BEEF-vdW predicts that Fe2Ni [Pnma] has a magnetic moment of 1.96 μB/atom.